First-principles data

Mg2IrO4(100) surface in C222_1 by r²SCAN -> surface energy γ 1.5 J/m^2
TlP5 in Pmc2_1 by HSE06 -> computed smallest direct band-gap energy Eg,dir 1.88 eV, computed band gap with SOC 1.68 eV
LiNi2Ga(112) surface in I4/mmm, treated as non-magnetic by r²SCAN -> electron work function 4.1 eV
PtSe in P4_2/mmc by RPBE (remark: −1.10 eV on another face) -> RPBE Ead(CO) -1.56 eV
Zn3TeS2 in Cc by HSE06 -> p-type Fermi surface complexity factor calculated with the HSE06 hybrid functional 1.3, hole mass mh along the lowest-mass direction with the HSE06 hybrid functional 0.29 m0, HSE06 hole effective mass along the heaviest direction 1.87 m0, minimum vertical separation between the two highest valence bands near the VBM (HSE06) 0.14 eV, assured HSE06 complexity factor for holes 1.3, assured hole DOS mass mdh calculated with the HSE06 hybrid functional 0.73 m0
ZnVO3 in C2/c by r2SCAN+U -> V/N 11 Å³/atom
K3Au3Sb2 in R-3m, neutral Au vacancy by r2SCAN+rVV10 -> M_tot(with vacancy) − M_tot(pristine) 1 μB
InMo3Se3(10-10) surface in P6_3/m by r²SCAN -> O adsorption energy (r2SCAN) 1.39 eV, C adsorption energy (r2SCAN) 3.74 eV, r²SCAN adsorption energy difference ΔE_C* − ΔE_O* 2.35 eV
GdO(NO3) in Aem2 by r2SCAN+rVV10 -> frequency of the most intense infrared-active mode 1165 cm⁻¹, IR intensity of the strongest mode 1176 km/mol per formula unit, volume-normalised total infrared band strength 55.34 km/mol per Å³, strongest IR peak intensity normalized to the sum of all IR intensities 29 %, highest zone-centre vibrational wavenumber excluding the longitudinal-optical (LO) shift 1644 cm⁻¹
Sc7Ge2Te2 in Imm2 by r2SCAN+rVV10 -> shear modulus 44 GPa, Young's modulus of elasticity 111 GPa
Pt2BiSb(11-20) surface in P-6m2, slab: large by r²SCAN -> r2SCAN-calculated adsorption energy E_ads for NH3 -0.44 eV
Fe6AlGe in P4/mmm by r²SCAN -> highest magnetic moment on any atom 2.65 μB, saturation magnetisation μ_0M_s 1.77 T, magnitude of the spin polarisation P at the Fermi energy 26 %, energy gain of the FM state over the most stable alternative spin configuration 115 meV per magnetic atom